| formula | case | method | remark | thermochemical threshold energy at 0 K [eV] |
|---|---|---|---|---|
| the gas-phase ion-pair formation e⁻ + NiCl2(PH3) → NiCl2⁻ + PH3⁺ + e⁻ | - | B2GP-PLYP-D3(BJ)//ωB97X-D3(BJ) | not checked against measurements | 7.10 |
| gas-phase ion-pair dissociation e⁻ + GeHCl$_{2}$ → GeCl$_{2}$⁺ + H⁻ + e⁻ | - | PBE0-D3(BJ)//ωB97X-D3(BJ) | not checked against measurements | 10.74 |
| the gas-phase dissociative electron attachment e⁻ + GaMe3(PH3) → GaMe2(PH3)⁻ + CH3 | - | B2GP-PLYP-D3(BJ)//ωB97X-D3(BJ) | not checked against measurements | 2.46 |
| the gas-phase dissociative ionization e⁻ + AsH2(NCO) → AsH2 + NCO⁺ + 2 e⁻ | - | CCSD(T)//ωB97X-D3(BJ) | not checked against measurements | 14.85 |
| the gas-phase dissociative electron attachment e⁻ + SnCl(NH2)3 → SnCl(NH2)2⁻ + NH2 | - | CCSD(T)//ωB97X-D3(BJ) | not checked against measurements | 0.34 |
| gas-phase dissociative electron attachment e⁻ + LiCp → Li⁻ + Cp | - | CCSD(T)//ωB97X-D3(BJ) | not checked against measurements | 3.08 |
| gas-phase dissociative ionization e⁻ + RhCp(PH3) → Rh(PH3)⁺ + Cp + 2 e⁻ | - | ωB97M-V//ωB97X-D3(BJ) | not checked against measurements; a ground state's spin is unsure | 9.60 |
| gas-phase ion-pair formation e⁻ + Si(NEt2)(OMe)3 → Si(OMe)3⁻ + NEt2⁺ (rearranged) + e⁻ | - | r2SCAN-D4//ωB97X-D3(BJ) | not checked against measurements | 7.99 |
| dissociative electron attachment to gas-phase CF$_{3}$OCF$_{3}$ producing CF$_{3}$O⁻ and CF$_{3}$ | parent molecule: bis(trifluoromethyl) ether | B2GP-PLYP-D3(BJ)//ωB97X-D3(BJ) | not checked against measurements | -0.07 |
| dissociative electron attachment to gas-phase Co(SiH$_{3}$)(CO) producing Co(CO)⁻ and SiH$_{3}$ | - | PBE0-D3(BJ)//ωB97X-D3(BJ) | not checked against measurements | 1.93 |
| the gas-phase ion-pair formation e⁻ + CNMe → NMe⁺ (rearranged) + C⁻ + e⁻ | parent molecule: methyl isocyanide | PBE0-D3(BJ)//ωB97X-D3(BJ) | not checked against measurements | 14.89 |
| gas-phase dissociative ionization e⁻ + AlMe(CF3) → AlMe + CF3⁺ + 2 e⁻ | - | CCSD(T)//ωB97X-D3(BJ) | not checked against measurements | 10.86 |
| reaction FeOF(g) + e⁻ → FeF⁻(g) + O(g) | - | PBE0-D3(BJ)//ωB97X-D3(BJ) | not checked against measurements; a ground state's spin is unsure | 2.97 |
| gas-phase ion-pair dissociation e⁻ + GeCl$_{2}$(NH$_{2}$)$_{2}$ → GeCl(NH$_{2}$)$_{2}$⁺ + Cl⁻ + e⁻ | - | PBE0-D3(BJ)//ωB97X-D3(BJ) | not checked against measurements | 7.39 |
| e + CF$_{2}$=CH → H + CF$_{2}$C+ + 2e (dissociative ionization, gas phase) | parent molecule: 2,2-difluorovinyl radical | r2SCAN-D4//ωB97X-D3(BJ) | not checked against measurements | 15.30 |
| gas-phase DI process e⁻ + SiF(NH$_{2}$)$_{3}$ → 2e⁻ + SiF(NH$_{2}$)$_{2}$⁺ + NH$_{2}$ | - | PBE0-D3(BJ)//ωB97X-D3(BJ) | not checked against measurements | 11.11 |